Ga2Si2O7 (P2_1/c, monoclinic) was studied in the study of doping limits (r2SCAN, against HSE06's band edges), where its n-type doping limit below the conduction band minimum equals 0.50 eV and its p-type Fermi-level pinning energy above the valence-band maximum equals 1.33 eV.
Ba3SrO4 (Pm-3m, cubic) was studied in the study of doping limits (r2SCAN, against HSE06's band edges), where its n-type doping limit below the conduction band minimum equals 0.33 eV and its p-type Fermi-level pinning energy above the valence-band maximum equals 0.34 eV.
Within the study of doping limits (r2SCAN, against HSE06's band edges), SrCaMgP2 (Cmc2_1, orthorhombic) is found to have an n-type doping limit below the conduction band minimum of -0.085 eV.
wurtzite GaN (P63mc) was studied in the study of doping limits (r2SCAN, against HSE06's band edges), where its n-type doping limit below the conduction band minimum equals -1.21 eV and its p-type Fermi-level pinning energy above the valence-band maximum equals 0.15 eV.
Within the study of doping limits (r2SCAN+rVV10, against HSE06's band edges), RbAgHfTe3 (P2_1/m, monoclinic) is found to have an n-type doping limit below the conduction band minimum of -0.10 eV and a p-type Fermi-level pinning energy above the valence-band maximum of -0.69 eV.
Within the study of doping limits (r2SCAN, against HSE06's band edges), InAlO3 (P6_3/mmc, hexagonal) is found to have an n-type doping limit below the conduction band minimum of -0.65 eV and a p-type Fermi-level pinning energy above the valence-band maximum of 0.77 eV.
Within the study of doping limits (r2SCAN, against HSE06's band edges), MgCd2ZnTe4 (I-4, tetragonal) is found to have an n-type doping limit below the conduction band minimum of -0.05 eV and a p-type Fermi-level pinning energy above the valence-band maximum of -0.07 eV.
Within the study of doping limits (r2SCAN+rVV10, against HSE06's band edges), HgCd2Te3 (Cc) is found to have an n-type doping limit below the conduction band minimum of -0.16 eV and a p-type Fermi-level pinning energy above the valence-band maximum of -0.23 eV.
Within the study of doping limits (r2SCAN, against HSE06's band edges), MgO (Fm-3m) is found to have an n-type doping limit below the conduction band minimum of 0.57 eV and a p-type Fermi-level pinning energy above the valence-band maximum of 0.11 eV.
wurtzstannite Cu2ZnSiSe4 was studied in the study of doping limits (r2SCAN+rVV10, against HSE06's band edges), where its n-type doping limit below the conduction band minimum equals 1.10 eV and its p-type Fermi-level pinning energy above the valence-band maximum equals 0.01 eV.
AgZnGaSe3 (Cm, monoclinic) was studied in the study of doping limits (r2SCAN, against HSE06's band edges), where its n-type doping limit below the conduction band minimum equals 0.194 eV and its p-type Fermi-level pinning energy above the valence-band maximum equals -0.11 eV.
Within the study of doping limits (r2SCAN, against HSE06's band edges), Mg2ZnTe3 (Cmc2_1, orthorhombic) is found to have an n-type doping limit below the conduction band minimum of 0.47 eV.
Within the study of doping limits (r2SCAN, against HSE06's band edges), Tl2PbZrSe4 (C2/c) is found to have an n-type doping limit below the conduction band minimum of 0.23 eV and a p-type Fermi-level pinning energy above the valence-band maximum of -0.46 eV.
Zn2SnO4 (R-3, rhombohedral) was studied in the study of doping limits (r2SCAN, against HSE06's band edges), where its n-type doping limit below the conduction band minimum equals -0.07 eV and its p-type Fermi-level pinning energy above the valence-band maximum equals 1.49 eV.
Ca2AlTaO6 (P21/c) was studied in the study of doping limits (r2SCAN, against HSE06's band edges), where its n-type doping limit below the conduction band minimum equals 1.00 eV and its p-type Fermi-level pinning energy above the valence-band maximum equals 1.63 eV.
Ba3In2O6 (I4/mmm) was studied in the study of doping limits (r2SCAN, against HSE06's band edges), where its n-type doping limit below the conduction band minimum equals -0.29 eV and its p-type Fermi-level pinning energy above the valence-band maximum equals 0.50 eV.